adlayer of iPr-amd on Al/Cu-terminated η2-CuAl(001) (axes b < c < a), 1.48 nm² cell, iPr-amd: N,N'-diisopropylacetamidinate; rev-vdW-DF2; work function at an adsorbate density of 0.7 nm⁻²: 3.31 eV; Bader net charge per adsorbed species (mean) at 0.7/nm²: -1.00 e; work function at an adsorbate density of 1.4 nm⁻²: 2.84 eV; Bader net charge per adsorbed species (mean) at 1.4/nm²: -1.02 e; work function at an adsorbate density of 2.0 nm⁻²: 2.52 eV; Bader net charge per adsorbed species (mean) at 2.0/nm²: -1.03 e
Ni₂Al₃ (P3̄m1), freestanding 1.11 nm (101̄0) film, 10 atomic layers, symmetric Al termination; r2SCAN meta-GGA (remark: not checked against measurements); excess energy with respect to bulk at 0 K with metallic aluminum as the reference for surplus atoms: 0.242 eV/atom; excess energy normalised by nominal surface area (T = 0 K, extra atoms referred to aluminum metal): 1.59 J/m²
reaction MoCpCl2* → MoCpCl* + Cl* on Mo(110); harmonic transition-state theory on rev-vdW-DF2 (remark: this method missed its lab check on barriers; an adsorbate's ring lies on the surface, and has nearly left its metal; the saddle has no imaginary mode on a rigid slab; the saddle is mainly another motion than the bond's breaking); log10 of the reverse rate constant in s⁻¹ at 300 °C, per site at unit coverages: 3.5
intermediate in the gas-phase ligand-exchange reaction HfH(CH₃O)₃ + BH₃ → HfH₂(CH₃O)₂ + BH₂OCH₃, on the singlet surface, new bonds made with the old ones still present; PBE0-D3(BJ)//ωB97X-D3(BJ) (remark: not checked against measurements); ΔH(298 K) relative to separated reactants: -133.7 kJ mol⁻¹
asymmetric 61.9° grain boundary (1 -5 5)/(-7 -1 1) (Σ17) in A15 Mo3Si; r2SCAN meta-GGA; largest void radius, taken to atomic centers with no atomic radius subtracted: 2.20 Å
clean Ru(0001), C atom (bonded to O and 3 C) of intact adsorbed tBuOH, surface coverage 0.99 nm⁻²; PBEsol ΔSCF on r2SCAN+rVV10 geometries (remark: its lab check passed, but had no case like this); C 1s core-level binding energy relative to EF (calibrated against one experimental peak): 286.78 eV
monoclinic ZrO₂ (P2₁/c), Y–Y complex (Y_Zr–Y_Zr), charge -1, spin 1/2, about C1 symmetry, nucleus: O with 2 Zr at 2.00 to 2.10 Å and 1 Y at 2.18 Å, 2.86 Å from the atom with the most spin; PBEsol on HSE06 geometries (remark: this charge is never the stable one); isotropic ¹⁷O hyperfine constant A_iso: -3.25 MHz; anisotropic part b of the ¹⁷O hyperfine interaction (A∥ = a_iso + 2b): -6.57 MHz; ¹⁷O quadrupolar coupling constant CQ: 1.40 MHz; spin-up minus spin-down electron count in the atom's Voronoi cell: 0.042 electrons
amorphous indium-gallium oxide (1:2 In:Ga), O atom (bonded to 2 Ga; 3.24 Å from the defect) at interstitial H (charge -1; as a hydroxyl; nearest metals Ga at 2.4 Å, In at 2.6 Å, Ga at 2.7 Å, Ga at 2.8 Å and Ga at 3.1 Å); HSE06 on r2SCAN geometries (remark: such values missed their lab check; a learned potential made the glass; metals trap two of the electrons, and in HSE06 such forms are almost never as stable as charge +1; includes a lasting rearrangement of the glass); ¹⁷O QCC (C_Q): -6.12 MHz
the reaction SiH2OC(CF3)(CHC(CF3)(O))* → SiHOC(CF3)(CHC(CF3)(O))* + H* on Rh(100); r2SCAN+rVV10//rev-vdW-DF2 (remark: the same calculation in rev-vdW-DF2 missed its lab check; the saddle is mainly another motion than the bond's breaking; further bonds break past the saddle); Ea from the adsorbed reactant: 0.02 eV
amorphous HfO2 with 6.7 OH per nm², Si atom (in CH3Cl2Si; bonded to C and 2 Cl, and to O of the surface) of reacted SiMeCl3 (split into CH3Cl2Si (on O) and Cl (on Hf)), coverage 0.84 per nm²; PBEsol ΔSCF on r2SCAN+rVV10 geometries (remark: not checked against measurements; one small patch, and a learned potential made the glass; other products may be lower); core-level Si 2p3/2 binding-energy shift (relative to Si bonded to C and 3 Cl in gaseous SiMeCl3): -1.91 eV
interstitial hydrogen in amorphous tin zinc oxide (Sn:Zn = 1:1), q = 0, H–Zn = 1.77 Å, nearest O at 2.24 Å from H; r2SCAN meta-GGA (remark: a learned potential made the glass); Bader charge of the hydrogen atom: -0.11 e
zinc-blende GaAs (F-43m), Ir on Ga's site, charge +1, spin 1/2, about C3v symmetry, nucleus: As with 4 Ga at 2.45 to 2.46 Å, 6.14 Å from the atom with the most spin, mean of 3 alike; r2SCAN on HSE06 geometries (remark: sensitive to the k-mesh); ⁷⁵As nuclear quadrupole coupling constant: 13.3 MHz; spin-up minus spin-down electron count in the atom's Voronoi cell: 0.016 electrons